Relaxed structures from a DFT study of Mn on Ga's site at the antiphase boundary on (110) in GaAs (F-43m); after sliding sideways from the ideal structure

They can include metastable forms, forms that only their symmetry keeps from distorting, and reference structures, such as a clean host or a free molecule. Many lattices were held, and may come from another functional. Learned potentials proposed many of the starting structures, and made any amorphous part.

A periodic cell with the fault and a point defect at one site (108 As, 107 Ga and 1 Mn atoms, charge -1, net moment 5 μB), relaxed in r2SCAN:
216
Lattice="0 11.3437 0 -12.0318 0 0 0 0 36.1827" pbc="T T T"
As -4.006 4.414 0.949
As -0.004 4.434 0.95
Mn -10.012 2.986 0.975
Ga -6.026 3.036 0.963
Ga -1.986 3.037 0.962
As -8.001 4.441 0.95
Ga -10.027 8.675 0.962
Ga -6.018 8.687 0.962
Ga -2.002 8.687 0.961
As -12.028 10.1 0.951
As -8.025 10.099 0.951
As -4.01 10.101 0.95
Ga -4.011 0.182 2.947
Ga -8 5.845 2.925
Ga -4.009 5.843 2.938
Ga -0.02 5.842 2.922
Ga -12.015 0.159 2.971
Ga -8.038 0.157 2.972
As -10.026 1.553 3.019
As -6.027 1.581 2.968
As -1.995 1.582 2.967
As -10.027 7.245 2.971
As -6.005 7.27 2.984
As -2.014 7.269 2.981
As -12.028 4.432 4.937
As -8.027 4.433 4.938
As -4.011 4.429 4.943
Ga -10.027 3.001 4.972
Ga -6.023 3.022 4.962
Ga -2 3.022 4.962
Ga -10.028 8.683 4.967
Ga -6.003 8.69 4.986
Ga -2.018 8.69 4.984
As -8.012 10.081 4.965
As -4.011 10.115 4.956
As -0.011 10.082 4.964
As -6.02 1.5 6.941
As -2.004 1.501 6.942
As -10.028 7.162 6.942
As -6.013 7.158 6.949
As -2.011 7.158 6.948
Ga -12.029 0.042 7.044
Ga -8.026 0.042 7.044
Ga -4.011 0.05 7.047
As -10.028 1.505 6.958
Ga -8.023 5.704 7.035
Ga -4.012 5.7 7.044
Ga -0.001 5.703 7.035
Ga -12.03 4.211 8.936
Ga -8.024 4.211 8.936
Ga -4.012 4.204 8.937
Ga -8.022 9.884 8.935
Ga -4.012 9.884 8.934
Ga -0.001 9.883 8.934
As -6.02 2.753 9.049
As -2.003 2.753 9.05
As -10.027 8.425 9.044
As -6.016 8.425 9.048
As -2.007 8.425 9.047
As -10.027 2.753 9.065
Ga -10.027 1.234 11.021
Ga -6.017 1.232 11.011
Ga -2.004 1.233 11.011
As -8.021 5.497 11.039
As -4.01 5.494 11.038
As 0 5.497 11.039
Ga -10.026 6.909 11.01
Ga -6.015 6.907 11.011
Ga -2.006 6.908 11.011
As -8.022 11.164 11.042
As -4.01 11.165 11.04
As 0.001 11.163 11.041
As -10.026 2.676 13.023
As -6.016 2.674 13.015
As -2.004 2.675 13.016
Ga -8.02 4.094 13.039
Ga -4.01 4.093 13.039
Ga 0.001 4.096 13.039
As -10.026 8.346 13.018
As -6.015 8.346 13.018
As -2.005 8.346 13.018
Ga -8.02 9.764 13.042
Ga -4.01 9.765 13.041
Ga 0 9.765 13.042
Ga -10.025 1.259 15.032
Ga -6.015 1.258 15.027
Ga -2.004 1.258 15.029
As -8.02 5.511 15.042
As -4.009 5.51 15.042
As 0.001 5.511 15.043
Ga -10.026 6.93 15.029
Ga -6.015 6.929 15.028
Ga -2.005 6.93 15.029
As -12.031 11.183 15.043
As -8.021 11.183 15.043
As -4.009 11.183 15.042
As -10.026 2.675 17.045
As -6.016 2.675 17.041
As -2.004 2.675 17.043
Ga -8.021 4.095 17.041
Ga -4.01 4.094 17.041
Ga 0 4.095 17.042
As -10.026 8.347 17.043
As -6.015 8.347 17.042
As -2.005 8.347 17.043
Ga -8.021 9.766 17.041
Ga -4.01 9.767 17.041
Ga 0 9.767 17.042
As -8.021 5.512 19.042
As -4.011 5.511 19.042
As 0 5.512 19.043
As -8.021 11.183 19.042
As -4.011 11.183 19.042
As 0 11.183 19.043
Ga -10.027 1.258 19.055
Ga -6.016 1.258 19.053
Ga -2.005 1.258 19.054
Ga -10.027 6.93 19.054
Ga -6.016 6.93 19.053
Ga -2.006 6.93 19.054
Ga -8.022 4.094 21.041
Ga -4.012 4.093 21.041
Ga -0.002 4.094 21.042
Ga -8.022 9.765 21.041
Ga -4.012 9.766 21.042
Ga -0.002 9.765 21.042
As -10.028 2.676 21.067
As -6.017 2.674 21.068
As -2.007 2.675 21.068
As -10.028 8.347 21.068
As -6.017 8.346 21.067
As -2.007 8.346 21.068
As -8.024 5.494 23.044
As -4.013 5.492 23.045
As -0.003 5.494 23.045
As -8.024 11.165 23.044
As -4.013 11.166 23.045
As -0.003 11.166 23.044
Ga -10.029 1.235 23.067
Ga -6.019 1.234 23.071
Ga -2.008 1.235 23.071
Ga -10.029 6.906 23.071
Ga -6.018 6.906 23.07
Ga -2.009 6.906 23.07
As -10.03 2.753 25.03
As -6.02 2.751 25.037
As -2.008 2.752 25.037
As -10.029 8.424 25.036
As -6.019 8.424 25.035
As -2.009 8.424 25.035
Ga -8.025 4.21 25.146
Ga -4.014 4.209 25.147
Ga -0.003 4.21 25.146
Ga -8.024 9.881 25.145
Ga -4.014 9.882 25.146
Ga -0.003 9.881 25.144
Ga -8.025 0.035 27.038
Ga -4.013 0.036 27.04
Ga -0.002 0.035 27.037
Ga -8.024 5.709 27.04
Ga -4.013 5.707 27.04
Ga -0.003 5.709 27.04
As -10.029 1.494 27.133
As -6.019 1.492 27.141
As -2.007 1.492 27.141
As -10.029 7.166 27.141
As -6.018 7.165 27.139
As -2.009 7.165 27.139
Ga -10.028 3.013 29.102
Ga -6.021 3.012 29.114
Ga -2.004 3.013 29.114
As -8.024 4.427 29.134
As -4.013 4.419 29.131
As -0.001 4.427 29.134
Ga -10.028 8.684 29.117
Ga -6.017 8.683 29.113
Ga -2.008 8.684 29.114
As -8.022 10.095 29.132
As -4.012 10.098 29.135
As -0.003 10.095 29.131
Ga -12.03 0.156 31.139
Ga -8.025 0.156 31.139
Ga -4.011 0.169 31.137
As -10.027 1.576 31.089
As -6.02 1.579 31.112
As -2.002 1.58 31.112
Ga -4.011 5.82 31.14
As -10.027 7.242 31.11
As -6.013 7.239 31.104
As -2.009 7.239 31.105
Ga -8.022 5.822 31.15
Ga 0 5.823 31.15
Ga -10.026 2.969 33.127
Ga -6.022 3 33.136
Ga -1.998 3.001 33.136
As -12.024 4.414 33.146
As -8.028 4.414 33.146
As -4.011 4.413 33.141
Ga -10.026 8.663 33.131
Ga -6.003 8.672 33.113
Ga -2.016 8.672 33.114
As -8.012 10.07 33.123
As -4.01 10.102 33.13
As -0.008 10.07 33.123
Ga -12.011 0.162 35.114
Ga -8.041 0.16 35.114
Ga -4.01 0.184 35.137
As -10.025 1.562 35.108
As -6.027 1.582 35.142
As -1.994 1.583 35.142
Ga -4.009 5.843 35.142
As -10.025 7.246 35.136
As -6.005 7.272 35.124
As -2.012 7.271 35.125
Ga -8 5.843 35.156
Ga -0.018 5.841 35.158

A periodic cell with the fault and a point defect at one site (108 As, 107 Ga and 1 Mn atoms, charge -1, net moment 5 μB), relaxed in r2SCAN:
216
Lattice="0 11.3437 0 -12.0318 0 0 0 0 36.1827" pbc="T T T"
As -8.018 4.402 0.948
As -4.014 4.402 0.948
As 0 10.084 0.929
Ga -10.028 2.985 0.981
Ga -6.016 2.983 0.968
Ga -2.005 2.985 0.981
As -0.001 4.405 0.955
Ga -10.03 8.663 0.968
Ga -6.016 8.678 0.964
Ga -2.003 8.663 0.968
As -8.026 10.087 0.954
As -4.006 10.087 0.954
Ga -8.007 5.836 2.939
Ga -4.024 5.836 2.94
Ga 0 0.131 2.951
Ga -8.028 0.16 2.964
Ga -4.003 0.16 2.964
As -10.033 1.576 2.994
As -6.016 1.572 2.981
As -1.998 1.576 2.993
Ga 0 5.823 2.962
As -10.018 7.233 2.968
As -2.013 7.233 2.968
As -6.015 7.267 2.971
As -4.025 4.449 4.942
As -8.004 4.451 4.942
As 0.001 10.06 4.918
Ga -9.998 3.034 5.002
Ga -6.015 3.021 4.985
Ga -2.031 3.031 5.003
As 0 4.419 4.959
Ga -10.035 8.679 4.968
Ga -6.015 8.706 4.986
Ga -1.995 8.68 4.969
As -8.03 10.101 4.963
As -4.001 10.101 4.963
Mn -12.021 0.151 6.923
As -6.012 1.491 6.945
As -6.015 7.177 6.95
As -9.98 1.542 6.958
As -2.039 1.536 6.958
As -10.023 7.168 6.952
As -2.007 7.168 6.952
Ga -8.024 0.065 7.06
Ga -4 0.065 7.06
Ga -8.019 5.72 7.053
Ga -4.011 5.72 7.053
Ga 0.001 5.715 7.053
Ga -12.03 9.921 8.826
Ga 0.001 4.211 8.945
Ga -8.039 9.875 8.934
Ga -3.99 9.875 8.934
As -6.015 2.757 9.046
Ga -8.012 4.225 8.954
Ga -4.017 4.224 8.953
As -10.008 2.782 9.061
As -2.021 2.78 9.059
As -10.037 8.419 9.062
As -6.014 8.442 9.051
As -1.991 8.42 9.062
Ga -10.045 1.23 11.005
Ga -6.015 1.227 11.007
Ga -1.986 1.23 11.005
As 0.001 5.501 11.044
Ga -10.013 6.899 11.008
Ga -6.015 6.92 11.019
Ga -2.017 6.9 11.008
As 0.001 11.142 11.015
As -8.027 11.17 11.035
As -4.003 11.17 11.035
As -8.005 5.497 11.058
As -4.024 5.497 11.057
As -10.028 2.672 13.016
As -6.015 2.662 13.02
As -2.004 2.672 13.016
Ga -8.016 4.083 13.044
Ga -4.015 4.083 13.044
Ga 0 4.093 13.037
As -10.03 8.35 13.013
As -2.002 8.35 13.013
As -6.016 8.359 13.022
Ga -8.027 9.769 13.035
Ga -4.005 9.769 13.035
Ga 0 9.781 13.032
Ga -6.016 1.25 15.029
Ga -10.03 1.26 15.027
Ga -2.002 1.26 15.027
As -8.022 5.512 15.042
As -4.01 5.512 15.042
As 0 5.514 15.041
Ga -10.026 6.933 15.021
Ga -6.016 6.93 15.024
Ga -2.005 6.933 15.021
As -8.025 11.183 15.044
As -4.006 11.183 15.044
As 0 11.183 15.05
As -10.027 2.678 17.044
As -6.016 2.676 17.041
As -2.006 2.678 17.044
Ga -8.022 4.096 17.039
Ga -4.011 4.096 17.038
Ga -0.001 4.098 17.037
As -10.028 8.346 17.043
As -6.016 8.348 17.041
As -2.005 8.346 17.043
Ga -8.024 9.766 17.038
Ga -4.009 9.765 17.037
Ga -0.001 9.768 17.042
Ga -6.017 1.26 19.048
As -8.021 5.513 19.043
As -4.012 5.513 19.043
As -0.001 5.513 19.043
Ga -6.017 6.932 19.049
As -8.022 11.185 19.042
As -4.011 11.185 19.041
As -0.001 11.185 19.046
Ga -10.027 1.26 19.051
Ga -2.006 1.26 19.051
Ga -10.027 6.931 19.051
Ga -2.006 6.931 19.051
Ga -8.021 4.095 21.039
Ga -4.012 4.095 21.038
Ga -0.001 4.096 21.038
Ga -8.022 9.768 21.038
Ga -4.011 9.768 21.038
Ga -0.001 9.768 21.04
As -10.027 2.677 21.069
As -6.017 2.676 21.068
As -2.007 2.677 21.069
As -10.028 8.349 21.068
As -6.017 8.349 21.068
As -2.006 8.349 21.068
As -8.022 5.496 23.044
As -4.012 5.496 23.044
As -0.001 5.497 23.044
As -8.022 11.168 23.044
As -4.011 11.168 23.044
As -0.001 11.169 23.045
Ga -10.027 1.237 23.067
Ga -6.017 1.236 23.067
Ga -2.007 1.237 23.067
Ga -10.027 6.909 23.066
Ga -6.017 6.909 23.066
Ga -2.007 6.909 23.066
As -10.027 2.755 25.037
As -6.017 2.754 25.036
As -2.007 2.755 25.037
As -10.027 8.426 25.036
As -6.017 8.426 25.036
As -2.007 8.426 25.036
Ga -8.022 4.212 25.142
Ga -4.012 4.212 25.142
Ga -0.001 4.212 25.141
Ga -8.022 9.884 25.142
Ga -4.012 9.884 25.142
Ga -0.001 9.883 25.141
Ga -8.023 0.037 27.035
Ga -4.011 0.037 27.035
Ga -0.001 0.037 27.032
Ga -8.022 5.709 27.035
Ga -4.012 5.709 27.035
Ga -0.001 5.709 27.035
As -10.028 1.495 27.14
As -6.017 1.494 27.14
As -2.006 1.494 27.14
As -10.028 7.166 27.14
As -6.017 7.167 27.14
As -2.007 7.166 27.14
Ga -10.027 3.012 29.111
Ga -6.017 3.011 29.111
Ga -2.007 3.012 29.111
As -8.022 4.424 29.132
As -4.012 4.424 29.132
As -0.001 4.424 29.132
Ga -10.028 8.684 29.11
Ga -6.017 8.684 29.111
Ga -2.007 8.684 29.11
As -8.023 10.096 29.133
As -4.012 10.096 29.133
As -0.001 10.096 29.128
Ga -8.024 0.152 31.14
Ga -4.011 0.152 31.14
Ga -0.001 0.154 31.132
As -10.028 1.573 31.11
As -6.017 1.57 31.109
As -2.007 1.572 31.109
Ga -8.022 5.824 31.138
Ga -4.013 5.824 31.138
Ga -0.002 5.824 31.139
As -10.028 7.242 31.107
As -6.017 7.244 31.108
As -2.007 7.243 31.107
Ga -10.028 2.991 33.129
Ga -6.017 2.988 33.128
Ga -2.007 2.991 33.129
As -8.021 4.408 33.134
As -4.013 4.408 33.134
As -0.001 4.409 33.136
Ga -10.028 8.659 33.126
Ga -6.017 8.66 33.128
Ga -2.006 8.659 33.126
As -8.023 10.078 33.135
As -4.011 10.078 33.135
As -0.001 10.079 33.124
Ga -8.027 0.154 35.139
Ga -4.007 0.154 35.139
Ga -0.001 0.154 35.124
As -10.029 1.576 35.136
As -6.017 1.568 35.133
As -2.005 1.576 35.136
Ga -8.021 5.824 35.139
Ga -4.012 5.824 35.139
Ga -0.001 5.824 35.143
As -10.027 7.243 35.134
As -6.017 7.246 35.137
As -2.007 7.244 35.134

A periodic cell with the fault and a point defect at one site (108 As, 107 Ga and 1 Mn atoms, charge -1, net moment 5 μB), relaxed in r2SCAN:
216
Lattice="0 11.3437 0 -12.0318 0 0 0 0 36.1827" pbc="T T T"
As -8.016 10.072 0.939
As -4.015 10.103 0.946
As -0.011 10.071 0.937
Ga -10.029 2.973 0.966
Ga -6.024 3 0.977
Ga -2.002 3.001 0.977
As -12.028 4.415 0.96
As -8.029 4.414 0.962
As -4.013 4.414 0.958
Ga -10.029 8.664 0.969
Ga -6.007 8.673 0.955
Ga -2.022 8.675 0.952
Ga -12.012 0.161 2.927
Ga -8.048 0.162 2.929
Ga -4.014 0.18 2.955
As -10.031 1.567 2.951
As -6.031 1.579 2.984
As -1.998 1.578 2.983
Ga -8.005 5.84 2.972
Ga -4.014 5.844 2.959
Ga -0.025 5.847 2.966
As -10.029 7.245 2.977
As -6.012 7.27 2.968
As -2.019 7.274 2.965
As -8.024 4.442 4.945
As -0.03 4.457 4.943
Mn -10.056 3.001 4.996
Ga -6.04 3.054 4.975
Ga -2.002 3.054 4.974
As -4.021 4.427 4.95
Ga -10.029 8.691 4.977
Ga -6.024 8.703 4.98
Ga -2.003 8.704 4.979
As -12.028 10.112 4.95
As -8.03 10.111 4.951
As -4.013 10.109 4.954
As -6.031 1.499 6.936
As -1.996 1.499 6.935
As -10.029 7.158 6.942
Ga -4.013 0.062 7.045
As -10.03 1.483 6.993
Ga -8.011 5.707 7.023
Ga -4.013 5.719 7.041
Ga -0.018 5.712 7.026
As -6.017 7.176 6.954
As -2.011 7.179 6.955
Ga -12.017 0.034 7.067
Ga -8.042 0.036 7.067
Ga -12.023 4.208 8.925
Ga -8.036 4.209 8.926
Ga -4.013 4.207 8.93
Ga -8.008 9.866 8.939
Ga -4.013 9.899 8.939
Ga -0.018 9.865 8.939
As -6.022 2.756 9.042
As -2.004 2.755 9.042
As -10.029 8.424 9.042
As -10.029 2.739 9.081
As -6.002 8.425 9.062
As -2.025 8.426 9.063
Ga -10.029 1.237 11.033
Ga -6.021 1.237 11.006
Ga -2.003 1.237 11.007
As -8.022 5.493 11.035
As -4.012 5.482 11.043
As -0.002 5.493 11.034
Ga -10.028 6.905 11.005
Ga -6.012 6.898 11.014
Ga -2.012 6.898 11.015
As -8.024 11.165 11.039
As -4.012 11.175 11.045
As -0.001 11.165 11.039
As -10.027 2.675 13.036
As -6.019 2.673 13.018
As -2.002 2.674 13.018
Ga -8.022 4.095 13.038
Ga -4.011 4.086 13.042
Ga 0.001 4.096 13.037
As -10.027 8.347 13.013
As -6.015 8.345 13.018
As -2.007 8.345 13.018
Ga -8.02 9.765 13.037
Ga -4.011 9.765 13.038
Ga -0.002 9.766 13.037
Ga -10.026 1.258 15.038
Ga -6.017 1.256 15.026
Ga -2.003 1.257 15.026
As -8.021 5.513 15.042
As -4.01 5.51 15.043
As 0 5.513 15.042
Ga -10.026 6.932 15.024
Ga -6.014 6.929 15.027
Ga -2.006 6.93 15.028
As -8.022 11.181 15.043
As -4.01 11.183 15.042
As 0.001 11.181 15.044
As -6.015 2.675 17.042
As -2.003 2.675 17.043
Ga -8.02 4.096 17.039
Ga -4.009 4.094 17.039
Ga 0.001 4.096 17.038
As -10.026 8.347 17.043
As -6.014 8.348 17.043
As -2.005 8.347 17.044
Ga -8.02 9.766 17.04
Ga -4.009 9.767 17.039
Ga 0.001 9.766 17.04
As -10.025 2.676 17.05
As -12.03 5.512 19.042
As -8.019 5.513 19.042
As -4.009 5.512 19.042
As -12.03 11.184 19.042
As -8.02 11.184 19.043
As -4.009 11.185 19.042
Ga -10.025 1.259 19.057
Ga -6.015 1.259 19.051
Ga -2.003 1.259 19.052
Ga -10.025 6.93 19.052
Ga -6.014 6.931 19.051
Ga -2.004 6.93 19.053
Ga -12.03 4.096 21.039
Ga -8.019 4.096 21.04
Ga -4.009 4.095 21.04
Ga -12.03 9.767 21.039
Ga -8.019 9.767 21.04
Ga -4.009 9.767 21.04
As -10.024 2.678 21.07
As -6.014 2.676 21.068
As -2.003 2.677 21.068
As -10.025 8.348 21.067
As -6.014 8.348 21.068
As -2.004 8.349 21.068
As -12.03 5.497 23.043
As -8.019 5.497 23.044
As -4.009 5.496 23.044
As -12.029 11.168 23.043
As -8.02 11.167 23.044
As -4.009 11.168 23.044
Ga -10.024 1.237 23.069
Ga -6.014 1.236 23.068
Ga -2.003 1.236 23.068
Ga -10.024 6.909 23.068
Ga -6.014 6.908 23.068
Ga -2.004 6.908 23.068
As -10.024 2.756 25.034
As -6.014 2.754 25.036
As -2.003 2.755 25.035
As -10.024 8.427 25.036
As -6.013 8.426 25.036
As -2.004 8.427 25.035
Ga -12.03 4.212 25.142
Ga -8.018 4.212 25.143
Ga -4.009 4.212 25.143
Ga -12.03 9.884 25.142
Ga -8.018 9.884 25.143
Ga -4.008 9.885 25.143
Ga -12.03 0.039 27.035
Ga -8.019 0.039 27.035
Ga -4.008 0.039 27.036
Ga -12.03 5.71 27.035
Ga -8.019 5.71 27.036
Ga -4.008 5.709 27.037
As -10.024 1.496 27.137
As -6.014 1.495 27.14
As -2.003 1.496 27.14
As -10.024 7.167 27.139
As -6.013 7.167 27.139
As -2.004 7.167 27.139
Ga -10.024 3.015 29.106
Ga -6.015 3.013 29.113
Ga -2.003 3.014 29.113
As -12.03 4.426 29.132
As -8.019 4.427 29.133
As -4.009 4.425 29.132
Ga -10.025 8.685 29.111
Ga -6.014 8.685 29.111
Ga -2.004 8.685 29.11
As -12.03 10.096 29.129
As -8.019 10.096 29.13
As -4.009 10.098 29.132
Ga -12.031 0.153 31.137
Ga -8.021 0.153 31.138
Ga -4.009 0.155 31.14
As -10.026 1.572 31.098
As -6.016 1.572 31.108
As -2.003 1.572 31.108
Ga -8.02 5.829 31.141
Ga -4.01 5.826 31.14
Ga 0.001 5.828 31.14
As -10.026 7.247 31.109
As -6.014 7.245 31.107
As -2.005 7.245 31.106
Ga -10.027 2.992 33.114
Ga -6.019 2.992 33.127
Ga -2.002 2.992 33.127
As -8.022 4.412 33.134
As -4.011 4.405 33.132
As 0.001 4.412 33.133
Ga -10.027 8.663 33.13
Ga -6.016 8.662 33.127
Ga -2.007 8.664 33.126
As -8.021 10.081 33.132
As -4.011 10.084 33.135
As -0.001 10.081 33.132
Ga -8.026 0.159 35.137
Ga -4.012 0.17 35.134
Ga 0.001 0.159 35.137
As -10.028 1.58 35.114
As -6.021 1.582 35.136
As -2.004 1.582 35.137
Ga -8.023 5.823 35.147
Ga -4.012 5.821 35.138
Ga -0.002 5.825 35.146
As -10.028 7.244 35.134
As -6.014 7.241 35.13
As -2.011 7.243 35.129

A periodic cell with the fault and a point defect at one site (108 As, 107 Ga and 1 Mn atoms, charge -1, net moment 5 μB), relaxed in r2SCAN:
216
Lattice="0 11.3437 0 -12.0318 0 0 0 0 36.1827" pbc="T T T"
As -8.015 4.436 0.941
As -4.022 4.435 0.942
Ga -10.048 8.67 0.942
Ga -1.989 8.669 0.942
As -0.003 10.065 0.926
Ga -10.01 3.009 0.985
Ga -6.019 3.009 0.971
Ga -2.026 3.007 0.987
As -0.002 4.411 0.953
Ga -6.018 8.694 0.965
As -8.035 10.092 0.96
As -4.002 10.092 0.96
Mn -12.025 0.169 2.943
Ga -0.003 5.84 2.949
Ga -8.027 5.851 2.947
Ga -4.012 5.851 2.948
Ga -8.035 0.2 2.95
Ga -3.999 0.2 2.951
As -10.009 1.608 2.977
As -6.017 1.581 2.976
As -2.021 1.603 2.978
As -10.032 7.262 2.974
As -6.02 7.266 2.974
As -2.006 7.261 2.974
Ga -2.031 3.033 4.949
As -0.003 4.426 4.947
As -8.037 10.104 4.941
As -4.002 10.104 4.942
Ga -10.006 3.034 4.951
Ga -6.019 3.03 4.968
As -8.012 4.456 4.961
As -4.025 4.454 4.96
Ga -10.052 8.69 4.995
Ga -6.019 8.714 4.971
Ga -1.987 8.69 4.995
As -0.004 10.084 4.972
As -10.037 1.501 6.93
As -6.019 1.495 6.938
As -2.002 1.501 6.93
Ga -8.033 0.046 7.033
Ga -4.006 0.046 7.033
Ga -0.004 0.022 7.047
Ga -0.003 5.708 7.039
As -10.019 7.154 6.956
As -6.019 7.188 6.95
As -2.018 7.154 6.956
Ga -8.009 5.719 7.059
Ga -4.028 5.719 7.058
Ga -8.019 4.204 8.937
Ga -4.019 4.204 8.937
Ga -0.003 4.207 8.93
Ga -8.028 9.891 8.931
Ga -4.009 9.892 8.932
As -6.019 2.744 9.049
As -10.028 2.752 9.041
As -2.01 2.751 9.041
As -10.03 8.429 9.05
As -2.008 8.429 9.05
Ga -0.003 9.894 8.951
As -6.018 8.442 9.054
Ga -10.03 1.238 11.009
Ga -6.018 1.229 11.011
Ga -2.007 1.238 11.009
As -8.023 5.496 11.038
As -4.013 5.495 11.038
As -0.002 5.495 11.034
Ga -10.029 6.908 11.009
Ga -6.018 6.91 11.008
Ga -2.008 6.908 11.009
As -8.027 11.167 11.041
As -4.009 11.167 11.041
As -0.002 11.169 11.055
As -10.028 2.678 13.016
As -6.017 2.675 13.015
As -2.006 2.678 13.016
Ga -8.022 4.095 13.038
Ga -4.012 4.095 13.038
Ga -0.001 4.097 13.036
As -10.029 8.345 13.019
As -6.017 8.346 13.017
As -2.006 8.345 13.019
Ga -8.023 9.764 13.039
Ga -4.01 9.764 13.039
Ga -0.001 9.766 13.049
Ga -10.026 1.259 15.026
Ga -6.016 1.257 15.026
Ga -2.005 1.259 15.026
As -8.021 5.51 15.043
As -4.011 5.51 15.043
As 0 5.511 15.043
Ga -10.026 6.929 15.029
Ga -6.016 6.929 15.027
Ga -2.005 6.929 15.029
As -8.022 11.183 15.042
As -4.01 11.183 15.042
As 0 11.184 15.049
As -10.024 2.674 17.043
As -6.014 2.673 17.041
As -2.004 2.674 17.043
Ga -12.03 4.093 17.039
Ga -8.019 4.093 17.04
Ga -4.009 4.093 17.04
As -10.025 8.346 17.044
As -6.014 8.347 17.042
As -2.003 8.346 17.044
Ga -12.03 9.766 17.044
Ga -8.02 9.766 17.04
Ga -4.008 9.766 17.04
As -12.028 5.509 19.042
As -8.017 5.51 19.042
As -4.008 5.51 19.042
As -12.029 11.182 19.044
As -8.018 11.182 19.042
As -4.007 11.182 19.042
Ga -10.023 1.256 19.053
Ga -6.013 1.256 19.051
Ga -2.002 1.257 19.053
Ga -10.023 6.928 19.053
Ga -6.013 6.929 19.051
Ga -2.002 6.928 19.053
Ga -12.028 4.091 21.04
Ga -8.017 4.092 21.04
Ga -4.007 4.092 21.04
Ga -12.028 9.763 21.041
Ga -8.017 9.764 21.04
Ga -4.007 9.763 21.04
As -10.022 2.673 21.068
As -6.012 2.672 21.067
As -2.002 2.673 21.068
As -10.022 8.344 21.068
As -6.012 8.345 21.068
As -2.002 8.344 21.068
As -12.028 5.491 23.044
As -8.017 5.492 23.044
As -4.007 5.491 23.044
As -12.028 11.164 23.042
As -8.018 11.163 23.045
As -4.007 11.163 23.044
Ga -10.022 1.232 23.069
Ga -6.012 1.231 23.068
Ga -2.002 1.232 23.069
Ga -10.023 6.904 23.069
Ga -6.012 6.904 23.069
Ga -2.002 6.903 23.069
As -10.023 2.75 25.036
As -6.012 2.748 25.036
As -2.003 2.75 25.036
As -10.023 8.422 25.035
As -6.013 8.422 25.036
As -2.002 8.421 25.035
Ga -12.029 4.206 25.144
Ga -8.017 4.207 25.144
Ga -4.008 4.207 25.144
Ga -12.029 9.879 25.141
Ga -8.018 9.879 25.145
Ga -4.007 9.879 25.145
Ga -12.03 0.034 27.032
Ga -8.02 0.033 27.039
Ga -4.008 0.033 27.039
Ga -12.03 5.705 27.037
Ga -8.019 5.705 27.037
Ga -4.009 5.705 27.037
As -10.025 1.491 27.141
As -6.014 1.489 27.141
As -2.003 1.491 27.141
As -10.024 7.161 27.138
As -6.014 7.162 27.14
As -2.004 7.161 27.138
Ga -10.025 3.011 29.114
Ga -6.015 3.008 29.113
Ga -2.005 3.011 29.114
As -8.019 4.422 29.132
As -4.011 4.422 29.132
As 0.001 4.423 29.133
Ga -10.026 8.68 29.111
Ga -6.015 8.681 29.113
Ga -2.005 8.68 29.111
As -8.021 10.092 29.134
As -4.009 10.092 29.133
As 0.001 10.092 29.123
Ga -8.025 0.153 31.141
Ga -4.007 0.153 31.141
Ga -0.001 0.153 31.126
As -10.028 1.573 31.109
As -6.016 1.566 31.107
As -2.005 1.573 31.109
Ga -8.02 5.824 31.14
Ga -4.011 5.823 31.14
Ga 0 5.823 31.143
As -10.026 7.242 31.107
As -6.016 7.245 31.111
As -2.006 7.242 31.107
Ga -10.028 2.986 33.137
Ga -6.017 2.984 33.127
Ga -2.005 2.986 33.138
As -8.018 4.403 33.131
As -4.014 4.403 33.131
As -0.001 4.406 33.136
Ga -10.03 8.665 33.125
Ga -6.017 8.677 33.124
Ga -2.003 8.665 33.125
As -8.026 10.088 33.138
As -4.008 10.088 33.138
As -0.001 10.085 33.114
Ga -0.002 0.131 35.14
Ga -8.03 0.165 35.148
Ga -4.005 0.165 35.148
As -10.036 1.579 35.147
As -6.017 1.578 35.14
As -1.999 1.579 35.147
Ga -8.011 5.838 35.124
Ga -4.024 5.837 35.125
Ga -0.002 5.828 35.141
As -10.019 7.236 35.121
As -2.015 7.236 35.121
As -6.017 7.268 35.129
